TASK gives orthorhombic InO$_4$V (+1% isotropic strain within the (001) plane) a calculated smallest direct gap of 4.187 eV.
LDA gives MoO$_2$Si (P3m1) (at 4 GPa) a density of states within about 0.2 eV of the Fermi level of 0.303 states/eV per atom and a mean Fermi velocity of 5.727 10⁵ m/s.
HSE12 predicts that Mo$_2$NbS$_8$Sn (Amm2) (uniaxial strain ∥ [001]: -0.8%) has a density of states within about 0.4 eV of the Fermi level of 0.202 states/eV per atom.
GGA-PBEsol gives stannite-type CdCu$_2$SnTe$_4$ (uniaxial strain ∥ [100]: -1.5%) a volume of 29.4 Å³/atom.
SevenNet-l3i5 (machine-learned potential) gives ZnCdSe4 (P21/c) a shear modulus (Hill average) of 14.14 GPa, a Young's modulus (Hill average) of 38.98 GPa, a Poisson's ratio (Hill average) of 0.378, a longitudinal speed of sound in a polycrystal of 3.522 km/s, a transverse speed of sound in a polycrystal of 1.559 km/s and an elastic Debye temperature of 182.9 K.
PET-OMAD-S (machine-learned potential) predicts that Cd$_2$PbSe$_3$ (P3m1) has a volume of 31.2 Å³/atom.
MACE-MPA-0 (machine-learned potential) predicts that MoWB (P4/mbm) has a shear modulus (Hill average) of 153.7 GPa, a Young's modulus (Hill average) of 398.4 GPa, an elastic constant C11 of 556.2 GPa, an elastic constant C12 of 196.1 GPa, an elastic constant C13 of 242.7 GPa and an elastic constant C33 of 462.8 GPa.
GGA-PBEsol predicts that Zn2SSe (Cm) (Cm order with 44% unlike pairs) has a volume of 20.7 Å³/atom.
GGA-PBEsol predicts that ordered Cd$_{0.5}$Hg$_{0.5}$S (Pna2$_1$) (biaxially strained by +1.5% in the (001) plane, cell otherwise fixed) (remark: doubtful: the gap is so narrow that the bands may be inverted) has a hole mass (harmonic mean over directions) of 0.122 m_e.
WC gives CoIrRuTi (F-43m) a density of states within about 0.2 eV of the Fermi level of 1.712 states/eV per atom, a mean Fermi velocity of 1.858 10⁵ m/s, a spin polarisation near the Fermi level of -33.81 % and a largest spin moment on one atom of 1.577 μB.
SevenNet-l3i5 (machine-learned potential) predicts that SnGeS2 (P4/mmm) (remark: without LO-TO splitting) has a top optical phonon of 133 cm-1.
r²SCAN predicts that BiInSb$_2$Te$_6$ (C2) (C2 configuration, 54% heteroatomic pairs) (remark: doubtful: it includes the strain energy of another functional's geometry) has an energy relative to the Imm2 order with 67% unlike pairs of -0.605 meV/atom.
r2SCAN+D3(BJ) predicts that 6R-TaSe2 (R3m) (-1% uniaxial strain along [11-20]) has a lattice constant a of 3.464 Å, a lattice constant c of 37.92 Å, a density of 8.622 g/cm³, a mean distance to the nearest neighbour of 2.584 Å, a shortest distance from Ta to its first shell of neighbours of 2.582 Å and a longest distance from Ta to its first shell of neighbours of 2.597 Å. In the lab, unstrained TaSe2 (6R, R3m) shows a = 3.456 Å. In the lab, unstrained TaSe2 (α) shows a density of 8.6 g/cm³.
GGA-PBEsol predicts that AlAuCu$_2$ (P4/mmm) (in the unit cell of PdCu$_2$Al) has a calculated band gap of 0.00 eV.
HSEsol+SOC predicts that Sb$_2$SnZn (I-42d) (biaxially strained by -3% in the (110) plane, cell otherwise fixed) has a calculated smallest direct gap of 0.557 eV, an energy relative to the unstrained cell of 22.97 meV/atom and a mean in-plane stress, positive in tension of -4.261 GPa. As measured, unstrained Sb2SnZn (chalcopyrite, I-42d) has a band gap of 0.4 eV.
AK13 predicts that Bi$_2$O$_6$W (C2/m) (uniaxial strain ∥ [010]: -4.5%) (remark: doubtful) has a hole mass (harmonic mean over directions) of 2.792 m_e.
PET-OMAD-S (machine-learned potential) gives Pb$_4$SSnTe$_4$ (I4/mmm) (remark: without LO-TO splitting) a top optical phonon of 202 cm-1.
HSE predicts that Sr2AgHgBi2 (P3m1) (-0.75% biaxial strain in the (0001) plane) has a density of states within about 0.4 eV of the Fermi level of 0.173 states/eV per atom.
r²SCAN predicts that L12 FePd3 (Pm-3m) (-2.4% uniaxial strain along [110]) has a density of states within about 0.2 eV of the Fermi level of 0.551 states/eV per atom, a mean Fermi velocity of 3.731 10⁵ m/s, a spin polarisation near the Fermi level of -48.56 %, a largest spin moment on one atom of 3.571 μB, an energy relative to the unstrained cell of 6.080 meV/atom and a uniaxial stress, positive in tension of -5.883 GPa. Experiment gives unstrained FePd3 (Pm-3m) an ordered moment of 2.86 μB (for Fe, ordered alloy, neutron diffraction).
GGA-PBEsol predicts that ZrCoNiZn (F222) (remark: doubtful: it relaxed to a cell whose proportions differ from the given one's by over 8%) has an energy of formation of -0.34 eV/atom.
MACE-MPA-0 (machine-learned potential) gives IrMg$_2$O$_6$Zn (R3) a lowest optical phonon at the zone centre (negative if imaginary) of 99.92 cm⁻¹.
EAM (force field) gives CuNi$_4$Pt$_4$ (I4/mmm) (+1.5% isotropic strain within the (110) plane) a volume of 12.5 Å³/atom.
WC predicts that In$_7$Sn$_5$ (Pmm2) (remark: doubtful: it includes the strain energy of another functional's geometry) has an energy of formation of 0.00 eV/atom.
PET-OMat-S (machine-learned potential) gives InAl2GaP3Sb (Imm2) a volume of 24.3 Å³/atom.